DFT results

optB86b-vdW predicts that Cl substituting for S (site 3 of 3) in Ti2Pt2S3Se5 (space group Pm) (16.7% Cl) has a density of states N(E) averaged over approximately E_F ± 0.4 eV of 0.397 states/eV per atom. HSE06 hybrid DFT predicts that Sn substituting for As (site 1 of 2) in SrLaAs2O8 (space group I-4) (1 in 4) has a density of states N(E) averaged over approximately E_F ± 0.4 eV of 0.545 states/eV per atom.